1. monoclinic Ga₃AlN₂P₂ (Cm, No. 8), neutral Hᵢ, 32-atom supercell, referenced to the pure elements: GGA-PBEsol formation energy 0.71 eV
2. orthorhombic GaB₅As₆ (Pmm2, No. 25), neutral Ga_{As} (site 3 of 4), 24-atom supercell: GFN1-xTB (tight binding) calculated HOMO-LUMO gap 0.000 eV
3. CdGeI6 (P312): PBE+D3 (remark: doubtful) near-Fermi-level density of states (DOS, window half-width ≈ 0.2 eV) 0.446 states/eV per atom
4. cubic Ag2O (Pn-3m), F substituting for O, 12.5% F: GGA-PBE lattice parameter a 4.865 Å, mean distance between the dopant and its 4 nearest neighbours 2.261 Å, relative change in mean atomic volume 3.311 %
5. KO₃Cl, (010)-oriented film, thickness of about 11 Å, with substitution of the outermost O by Se: GGA-PBEsol mean NN distance 1.804 Å, out-of-plane distance between the outermost atoms 11.75 Å, minimum distance d_min from a substitution site to any atom in the rest of the slab 2.191 Å
6. trigonal Ta₃Nb₃Ru₂C₄ (P3̄m1, No. 164), Ge_{Ru}, 25% Ge-doped: r2SCAN meta-GGA near-Fermi-level density of states (DOS, window half-width ≈ 0.4 eV) 0.497 states/eV per atom
7. monoclinic Ta₄NbVC₄ (C2/m, No. 12), Zr_{Ta} (site 1 of 2), 25% Zr-doped: r2SCAN meta-GGA lattice parameter a 14.97 Å, b lattice parameter 3.153 Å, length of lattice vector c 5.464 Å, mean distance between the dopant and its 3 nearest neighbours 2.260 Å, relative change in mean atomic volume 3.216 %
8. (112̄0) trigonal PdNiBi₂ surface (P3̄m1, No. 164), film thickness 8.5 Å: GGA-PBE surface energy γ 0.69 J/m2